First-principles data

Task: estimate the HSE06 on r2SCAN geometries result for a Ga atom (bonded to 4 O; 3.00 Å from the defect) at interstitial H (charge +1; as a hydroxyl; nearest metals In at 2.6 Å, In at 2.7 Å, In at 2.7 Å, Zn at 2.9 Å and Ga at 3.0 Å) in a-InGaZnO (In:Ga:Zn = 3:1:2) (remark: such values missed their lab check; a learned potential made the glass; the structure isn't a minimum in HSE06).
Answer: ⁷¹Ga C_Q -12.9 MHz

Q: What does rev-vdW-DF2 give for CH3N(CH2)CH3* + O* → CH3N(CH2)CH2* + OH* on Mo(110)?
A: The dTS(C-H), breaking bond is 1.50 Å, the H-O bond length in the transition state (forming bond) is 1.20 Å, the ν‡ (magnitude of the imaginary frequency, fixed slab) is 1222 cm-1, the net adsorbate charge at the transition state from Bader analysis is -1.49 e and the ΔZPE‡ (forward) is -0.14 eV.

Q: What does rev-vdW-DF2 give for the reaction SiF* + H* → HF* + Si* on Ni/Si-terminated NiSi(010) (axes b < a < c) (remark: not checked against measurements)?
A: The reaction energy with each species adsorbed separately is 1.84 eV.

Q: What does ωB97M-V//ωB97X-D3(BJ) give for the gas-phase dissociation InMe3(C2H4)⁻ → InMe2(C2H4)⁻ + CH3 (remark: not checked against measurements)?
A: The E_diss at 0 K is 2.16 eV.

Q: What does PBE0-D3(BJ) give for the gas-phase reaction SeH(NEt2) → Se + HNEt2 (remark: not checked against measurements)?
A: The molar enthalpy of reaction, Δ_rH_m, at 298 K is 128.1 kJ/mol and the reaction entropy at 298 K and 1 bar is 132 J/(mol K).

Q: What does ωB97M-V/SMD//B3LYP-D4 give for aqueous-phase scission of the germanium–silicon bond in Ge(OH)2F-SiH3 (a molecular model for SiGe) by the HF2⁻ ion (1 M etchant, 3 more waters treated explicitly, associative channel) (remark: this method missed its lab check)?
A: The electronic energy of the third intermediate relative to the separated reactants (with the bond broken and a new group on the center) is 71.7 kJ/mol, the electronic energy of the fourth transition state relative to the separated reactants (2 H transfers) is 84.0 kJ/mol and the E_elec(PC) rel. to isolated reactants is -89.6 kJ/mol.

Q: What does RPBE + a wind-force scattering model give for the jump of one host Si atom into a neighboring Si vacancy in titanium disilicide (space group Fddd) (2.67 Å hop along (0, 0.32, 0) in crystal coordinates, cell axes labeled in order of increasing length) (remark: the same calculation in r2SCAN missed its lab check; its sign is often wrong in transition metals)?
A: The electron-wind coefficient K = Z*_wind ρ for current along the jump (negative for a push along the electron flow) is -100 μΩ cm.

Task: estimate the transition-state theory on ωB97M-V//r2SCAN+rVV10 result for the reaction NH2* + benzotriazole → C6H4N3* + NH3 on a-Si3N4 with an areal density of 4.3 per nm² for NH2 and 4.3 per nm² for NH (10 Pa gas pressure, 1.16 nm² cell) (remark: not checked against measurements; its edge-sharing tetrahedra may be unusually reactive; one patch of a glass that a learned potential made; the slab has a lower form).
Answer: −kB d ln k_des/d(1/T) of the gaseous product at 250 °C 0.41 eV and log10 k in s⁻¹ for the product desorption step at 250 °C 10.9

Task: estimate the ωB97M-V//r2SCAN+rVV10 result for bis(tert-butylimido)bis(dimethylamido)molybdenum adsorbed on amorphous SiO2 with 4.1 OH per nm² (1.45 nm² cell) (remark: not checked against measurements; one patch of a glass that a learned potential made; the slab has a lower form).
Answer: molecular adsorption energy (negative if bound) -1.30 eV

Q: What does r2SCAN+rVV10//rev-vdW-DF2 give for C2H5 adsorbed on Al/Rh-terminated RhAl(110) (slab cell with a surface area of 1.01 nm²) (remark: not checked against measurements; at best metastable in rev-vdW-DF2; a forced packing, past saturation)?
A: The average formation energy per adsorbed species at 11.9 per square nanometre, relative to CH4 and H2 in the gas phase is 3.16 eV.

Task: estimate the HSE06-D3(BJ)//r2SCAN+rVV10 result for the reaction Cu* + 2 Cl* + HCOOH(g) → Cu vacancy + CuCl(HCOO)(g) + HCl(g) at a top Cu atom (originally bonded to 4 Cl) on CuCl2(001) surface (1.67 nm² slab cell) (remark: r2SCAN+rVV10 missed its lab check on which materials etch; a lower magnetic state may exist; its electronic state is in doubt).
Answer: overall energy of reaction per atom etched 3.79 eV

Task: estimate the DFT (r2SCAN) result for copper (space group Fm-3m) ((001)[110] shear loading, all other σij = 0).
Answer: normal strain εn across the shear plane at γ = 1.4% 0.1 %, normal strain εn across the shear plane at γ = 3.5% 0.4 %, normal strain εn across the shear plane at γ = 7% 1.5 %, normal strain εn across the shear plane at γ = 10.5% 2.9 % and normal strain εn across the shear plane at γ = 14% 4.5 %

Task: estimate the LAK on r2SCAN geometries result for an In atom (bonded to 6 O at 2.03 to 2.36 Å) in a-InGaZnO (In:Ga:Zn = 3:1:1) (non-defective cell, melt-quench realization 2) (remark: such values missed their lab check, which had only other elements; a learned potential made the glass).
Answer: ¹¹⁵In quadrupole coupling C_Q (eQV_zz/h) -341 MHz

Q: What does rev-vdW-DF2 give for the reaction cyclo[CH2CH2CH2CH2CH2]* → cyclo[CH2CH2CH2CH2CH]* + H* on Si-terminated IrSi(011) (axes b < a < c) (remark: not checked against measurements)?
A: The reaction energy with each species adsorbed separately is -0.46 eV.

Task: estimate the rev-vdW-DF2 result for HBr adsorbed on Al-terminated Al3Ta(110) (remark: this method missed its lab check on binding energies).
Answer: harmonic ΔG_ads at 200 °C, 10 Pa 0.67 eV, harmonic ΔG_ads at 300 °C, 10 Pa 0.87 eV and harmonic ΔG_ads at 400 °C, 10 Pa 1.06 eV

Task: estimate the transition-state theory on optB88-vdW//r2SCAN+rVV10 result for the reaction HfCp(NMe2)3 → C11H22HfN3* + H* (by C-H scission; HfCp(NMe2)3 = (cyclopentadienyl)tris(dimethylamido)hafnium) at a full inhibitor layer of CF3COOH (bound by CF3COOH → C2O2F3* + ½ H2; 6.3 per nm²) on clean Ru(0001) surface (10 Pa gas pressure, 1.57 nm² cell) (remark: not checked against measurements; from a constrained structure, not a true saddle; the adsorbed precursor is ionized, so this holds only at about one per cell; the inhibitors move aside, over an unknown barrier; with estimated vibrations).
Answer: activation energy for reaction out of the adsorbed state from the Arrhenius equation at 250 °C 5.30 eV and log10 k_fwd (k_fwd in s⁻¹, adsorbed reactant) at 250 °C -42.7

Task: estimate the hybrid DFT (HSE06) result for vacant O site near the boundary between non-crystalline Al2O3 and non-crystalline InGaZn4O7 (site with 1 In and 3 Zn neighbors in amorphous InGaZn4O7, 3.7 Å away from interface 1) (remark: one site in one model).
Answer: total spin magnetic moment (q = 0) 0.00 μ_B and minimum Zn-In distance across the vacancy (q = 0) 2.62 Å

Q: What does RPBE give for the jump of one host Al atom into a neighboring Al vacancy in Al2Lu (space group Fd-3m) (2.72 Å hop along (0.25, 0, 0.25) in fractional coordinates) (remark: not checked against measurements)?
A: The migration energy Em is 0.69 eV.

Q: What does rev-vdW-DF2 give for the reaction CoCp(CO)2(g) + 2 Al(CH3)2Cl(g) + 3 H2(g) → CoAl(s) + Al(CH3)Cl2(g) + CH3CHCH2(g) + C2H4(g) + 2 CO(g) + 2 CH3(g) + CH4(g) (remark: this method missed its lab check, putting depositions too far uphill)?
A: The ΔE_rxn (electronic) is 2.82 eV, the thermodynamic driving force as ΔG of reaction at 200 °C, each gas at 1 bar is 1.52 eV, the thermodynamic driving force as ΔG of reaction at 300 °C, each gas at 1 bar is 1.20 eV and the thermodynamic driving force as ΔG of reaction at 400 °C, each gas at 1 bar is 0.91 eV.

Q: What does LAK on r2SCAN geometries give for GaAs (F-43m) with Si replacing 3.12% of the As atoms (6.9×10²⁰ cm⁻³) (neutral dopants arranged periodically, fixed undoped r2SCAN cell, without spin-orbit interaction) (remark: not checked against measurements)?
A: The Fermi energy measured down from the top of the valence band in the dopant-free host with as many holes and a uniform neutralizing background is 0.221 eV.

Q: What does r2SCAN-D4//ωB97X-D3(BJ) give for gaseous HfCl(NMe2)2 (name: chlorobis(dimethylamido)hafnium) (remark: not checked against measurements)?
A: The vertical ionisation energy (VIE) is 6.22 eV, the adiabatic ionization energy is 5.99 eV, the EA_v is 0.25 eV, the electron affinity (adiabatic) is 0.30 eV and the anion vertical detachment energy is 0.47 eV.

Task: estimate the scalar-relativistic r2SCAN result for an isolated pair of neutral Li and Ti atoms (lowest electronic state found, spin-unrestricted).
Answer: ⟨S²⟩(R = 0.7 Å) 0.76, ⟨S²⟩(R = 0.8 Å) 0.76, ⟨S²⟩(R = 0.9 Å) 0.76, ⟨S²⟩(R = 1 Å) 0.78, ⟨S²⟩(R = 1.1 Å) 3.78 and ⟨S²⟩(R = 1.2 Å) 3.79

Q: What does HSE06 on r2SCAN geometries give for an O atom (bonded to 2 In and 1 Ga; 2.97 Å from the defect) at interstitial H (charge -1; as H on metal; nearest metals In at 1.9 Å, In at 2.3 Å, In at 2.9 Å, Ga at 3.1 Å and Ga at 3.4 Å) in a-InGaZnO (In:Ga:Zn = 10:1:1) (remark: such values missed their lab check; a learned potential made the glass; usually not the lowest form at this charge)?
A: The nuclear quadrupole coupling constant C_Q of ¹⁷O is 6.52 MHz.

Task: estimate the rev-vdW-DF2//r2SCAN+rVV10 result for the reaction Ru(dmbd)(CO)3 → Ru(dmbd)(CO)2* + CO* (Ru(dmbd)(CO)3 = tricarbonyl(2,3-dimethylbutadiene)ruthenium) at a full inhibitor layer of acetic acid (bound by AcOH → C2H3O2* + ½ H2; 5.6 per nm²), less one molecule per cell, on clean TiN(100) surface (in-plane cell area 1.78 nm²) (remark: not checked against measurements; its electronic state is in doubt).
Answer: energy of the adsorbed products relative to the separated reactants 0.29 eV